{"compound": "Cs₂GeI₂Cl₄", "space_group": "I4/mmm", "method": "DD-r2SCANH with spin-orbit coupling", "smallest vertical gap relative to the band gap Eg, both from DD-r2SCANH [eV]": 0.00}
{"compound": "Na₂Mn₂Cl₃F₃", "space_group": "R32", "method": "DFT-r2SCAN", "max. AM spin splitting [eV]": 0.05, "avg. altermagnetic splitting ΔE_avg [eV]": 0.011, "energy by which the lowest altermagnetic ordering is favored over its best non-AM competitor [meV per magnetic atom]": 7.0}